Simulation summary

antipolar Pbca HfO<sub>2</sub> (211) slab in vacuum (5 cation layers), lattice allowed to relax in the film plane, areas evaluated as cut, nothing adsorbed, axes of the 10.0 × 5.2 × 5.0 Å cell; r²SCAN+rVV10 (remark: not checked against measurements); average nearest-neighbour bond length in cation plane 1 counted inwards from the surface (mean of upper and lower faces) 2.102 Å; average nearest-neighbour bond length in cation plane 2 counted inwards from the surface (mean of upper and lower faces) 2.122 Å; average nearest-neighbour bond length in cation plane 3 counted inwards from the surface (mean of upper and lower faces) 2.122 Å
HfZrO4 in Pc, C on O's site next to interstitial H, an ordered alloy, in its lowest form at each charge; HSE06 (remark: its two charges lie on unlike sites or axes; not checked against measurements); defect level E(+1/-1) − E<sub>v</sub>, hydrostatic strain with ΔV/V₀ = -1.5% 2.951 eV; defect level E(+1/-1) − E<sub>v</sub>, hydrostatic strain with ΔV/V₀ = +1.5% 2.937 eV; thermodynamic transition level ε(+1/-1) relative to the valence band maximum under -2% biaxial strain in the (001) plane 2.951 eV; thermodynamic transition level ε(+1/-1) relative to the valence band maximum under +2% biaxial strain in the (001) plane 2.947 eV; (+1/-1) charge transition level above the VBM at -1% strain under uniaxial stress along [100] 2.954 eV; (+1/-1) charge transition level above the VBM at +1% strain under uniaxial stress along [100] 2.928 eV
gas-phase dissociative ionization e⁻ + PhNO2 → Ph⁺ + NO2 + 2 e⁻, parent molecule: nitrobenzene; ωB97M-V//ωB97X-D3(BJ); thermochemical onset at 0 K 11.25 eV
CaPd<sub>2</sub>P<sub>2</sub> in I4/mmm; r²SCAN+SOC + Boltzmann transport (remark: the same calculation in r2SCAN missed its lab check); electron mean free path λ along a at 295 K, from the ρλ product and the phonon-limited resistivity 5.16 nm; electron mean free path λ along c at 295 K, from the ρλ product and the phonon-limited resistivity 8.20 nm; current-weighted electron mean free path along the a axis at 295 K 6.39 nm; c-axis electron mean free path at 295 K (current-weighted average) 8.76 nm
SiCl<sub>4</sub>/Pd(111), clean surface, molecular adsorption, coverage 0.95 nm⁻²; r²SCAN+rVV10 (remark: at best metastable, as a reacted form is lower in r2SCAN+rVV10); surface distortion energy 0.05 eV; adsorbate distortion energy 2.50 eV; interaction term of the adsorption energy, with adsorbate and surface in their deformed geometries -3.46 eV; non-local van der Waals contribution to the adsorption energy -0.64 eV; change in zero-point vibrational energy on adsorption -0.02 eV; highest adsorbate harmonic frequency 504 cm^-1
the gas-phase protolysis SiH2I2 + N2H4 → SiH2INHNH2 + HI; ωB97X-D3(BJ); entropy of reaction at 298 K and 1 bar -7.9 J/(mol K); ZPE correction to ΔH<sub>rxn</sub> -12.7 kJ mol⁻¹
the asymmetric 33.6° grain boundary (-2 -13 5)/(-3 -3 2) (Σ33) in CsCl-type OsAl; PBEsol + Landauer transport (remark: the same calculation in r2SCAN missed its lab check on pure metals' clean boundaries; a form of nearly equal energy has another resistance); ASR (area-specific resistance) 1.15 fΩ m²; average probability that an electron coming from the (-2 -13 5) grain is reflected 60.1 %; average probability that an electron coming from the (-3 -3 2) grain is reflected 62.1 %; ballistic Landauer conductance per unit area 0.5300 ×10¹⁵ S/m²
wurtzite InN in P63mc, Cr on In's site, with the pure elements as reservoirs; r²SCAN with HSE06 band edges (remark: an unsure finite-size correction; not checked against measurements); E<sub>form</sub> (E<sub>F</sub> at midgap) -1.84 eV; most stable charge state with the Fermi level at midgap 3 e
gas-phase dissociative electron attachment e⁻ + CuCp(OH2) → CuCp⁻ + H2O; ωB97M-V//ωB97X-D3(BJ) (remark: not checked against measurements; a structure keeps a stray imaginary mode); thermochemical onset at 0 K 0.11 eV
vacuum-separated ZrO<sub>2</sub> (101) slab containing 12 cation planes and constructed from the non-centrosymmetric orthorhombic structure (space group Pca2_1), P ∥ c, 3 H<sub>2</sub>O(ads) per face and 1 H⁺ transferred (+ face → − face) per 37 Å² cell; LDA on r²SCAN+rVV10 geometries (remark: not checked against measurements; rough, as the bare film leaves this phase); H<sub>2</sub>O adsorption energy per cell relative to the bare film (negative = favorable) -11.133 eV
low-density amorphous InGaZnO<sub>4</sub> (5.24 g/cm³), O atom (bonded to 1 Ga and 2 Zn; 3.01 Å from the defect) at an O vacancy holding one H (charge -1; as H on metal; the missing O was bonded to 2 Ga and 1 Zn; nearest metals Ga at 1.8 Å, Ga at 1.9 Å, Zn at 2.4 Å, Zn at 3.1 Å and Zn at 3.3 Å); LAK on r²SCAN geometries (remark: such values missed their lab check; a learned potential made the glass; metals trap two of the electrons, and in HSE06 such forms are almost never as stable as charge +1); electric quadrupole coupling constant C_Q of the O-17 nucleus 2.61 MHz
amorphous oxide with a metal composition of In:Ga:Zn = 1:2:1, O atom (neighbours Ga at 1.89 Å (which has 4 O), Ga at 1.93 Å (5 O), Zn at 2.15 Å (4 O), Zn at 2.22 Å (4 O); 2.39 Å from the defect) at interstitial H (charge -1; as H on metal; nearest metals Ga at 1.6 Å, Zn at 2.1 Å, Ga at 2.7 Å, Ga at 3.1 Å and Ga at 3.2 Å); HSE06 ΔSCF on r²SCAN geometries (remark: not checked against measurements; a learned potential made the glass; usually not the lowest form at this charge; includes a lasting rearrangement of the glass; without the cell's charged background, about 0.2 eV higher per unit of positive charge); XPS chemical shift ΔE<sub>b</sub> of the O 1s level relative to its mean in the defect-free film 0.32 eV
the gas-phase reaction Fe(chd)(CO)3 → Fe(CO)3 + chd, chd: 1,3-cyclohexadiene; r²SCAN-D4//PBE0-D3(BJ) (remark: not checked against measurements); BDE at 298 K 265.9 kJ mol⁻¹
polar orthorhombic Hf<sub>0.5</sub>Zr<sub>0.5</sub>O<sub>2</sub> (space group 29) with cation-site Y at 6.25% and compensating O vacancies on 1.56% of the O sublattice, (111) film, +3% biaxial strain, Hf<sub>15</sub>Zr<sub>15</sub>Y<sub>2</sub>O<sub>63</sub> SQS cell, homogeneous polarization switching via Pbcm with O crossing the cation planes; r²SCAN+rVV10; mean anion travel with respect to the cation sublattice 0.812 Å; effective charge per anion over the polarization reversal path -2.02 e
polar orthorhombic (Pca21) Hf0.5Zr0.5O2 with Ca on 3.12% of the cation sites and compensating vacancies on 1.56% of the O sites, clamped to the polar phase's (001) plane at +2% biaxial strain, in its own lowest orientation, one quasi-random Zr16Hf15CaO63 cell; r²SCAN+rVV10; effective coordination number of calcium 5.9; mean interatomic distance from Ca to its bonded neighbors 2.314 Å; effective coordination number of hafnium 6.6; mean interatomic distance from Hf to its bonded neighbors 2.135 Å; effective coordination number of zirconium 6.5; mean interatomic distance from Zr to its bonded neighbors 2.150 Å
bare β-Si3N4(0001), band of the wag of CH2 bonded to C and N (2 modes per cell) at the reacting site after the step Hf(NEtMe)4 → Hf(NEtMe)3* + NEtMe*, 1.5 nm² cell; PBEsol (remark: such values missed their lab check in r2SCAN+rVV10; the product may have lower forms); mean harmonic wavenumber weighted by IR intensity 1324 cm^-1